Simulation summary

HSE06 predicts that Ga2ZrBr4Cl2 [#12] has a calculated E_gap of 3.08 eV. r2SCAN+U+rVV10 gives Fr2LiMoI6 [#225] a VB1–VB2 splitting in the spin channel of the VBM of 0.00 eV. r2SCAN+rVV10 gives SrAsSe2F [#129] a 2p-projected electron count per F site in the occupied bands of 5.8 and a normalized first moment of the occupied F 2p projected density of states about the VBM of -5.25 eV. r2SCAN+rVV10 shifted to the HSE06 gap gives C16H16N2O4Zn [P2/c] a direct absorption edge (α = 1 μm⁻¹) of 3.70 eV, a calculated onset energy in excess of the band gap Eg of 0.10 eV, a direct absorption edge (α = 10 μm⁻¹) of 3.99 eV, a linear absorption coefficient (direct transitions, 589 nm) of 0.00 per μm and a limiting efficiency of a 0.5-micrometre-thick solar cell based on the direct absorption spectrum of 0.4 %. r2SCAN+U predicts that MgFe2NbO6 [P1] has a bulk modulus B0 of 168 GPa. r2SCAN+rVV10 gives Ba2RhP [R3m] a Bader volume averaged over Ba sites of 45.5 Å^3, a Bader volume averaged over Rh sites of 23.2 Å^3 and a Bader volume averaged over P sites of 23.2 Å^3. r2SCAN gives Tb2Al3Si2 [C2/m] an absorption cross section per particle volume (C_abs/V) for a small sphere immersed in water, 400 to 700 nm of 11 μm²/μm³ and an absorption cross section per particle volume (C_abs/V) for a small sphere immersed in water, 700 to 1350 nm of 4.2 μm²/μm³. r2SCAN gives La2NiRhSn4 [#38] an unscreened free-carrier plasma energy ħω_p of 3.94 eV, a minimum unscreened plasma energy over polarizations of 2.62 eV, a first (lowest) plasmon energy of 13.48 eV, a fraction of incident sunlight absorbed by an opaque specimen of 48 %, a luminous transmittance T_lum for a 10 nm thin film of 32 % and a hyperbolic window width of 0.00 eV. r2SCAN predicts that Ca2Ag2IrO6 [C2/m] has a net magnetization of 0.00 Bohr magnetons per atom. r2SCAN+rVV10 gives Ba2CaSe3 [#164] an electron density-of-states effective mass of 1.0 mₑ, an electron effective density of states (Nc) at room temperature of 2.6e+19 cm^-3, an energy difference between the first and second conduction bands of 1.42 eV, a mh* of 0.83 mₑ, a valence-band density-of-states effective mass of 0.83 mₑ and an effective density of states for holes at room temperature of 1.9e+19 cm^-3. r2SCAN gives Ba4Au3 [#166] a Fermi-level DOS projected onto Ba 5d orbitals (per eV per Ba atom) of 0.87 and a Fermi-level DOS projected onto Au 5d orbitals (per eV per Au atom) of 0.040. r2SCAN+rVV10 gives Tl3Ca2TaS6 [#12] an E_f of -1.33 eV/atom. r2SCAN predicts that Sr2Ni2In [#71] has a hyperbolic window width of 0.00 eV and an interband ε2 averaged over 800–2500 nm of 28. r2SCAN predicts that SrPt2GaSi [#129] has a Bader volume averaged over Sr sites of 17.3 Å^3, a Bader volume averaged over Pt sites of 25.0 Å^3, a Bader volume averaged over Ga sites of 15.1 Å^3 and a Bader volume averaged over Si sites of 12.7 Å^3. r2SCAN with spin–orbit coupling predicts that La2Co4Ge3P [#99] has an anisotropy constant K of -1.12 MJ/m³, an E_MCA of -0.29 meV per magnetic atom and a spin-only saturation magnetization μ₀M_s of 0.23 T. r2SCAN+U gives Sc3VO6 [#148] a valence band edge splitting ΔEv between spin channels of 2.37 eV and an onset of opposite-spin states above the bottom of the conduction band of 1.02 eV.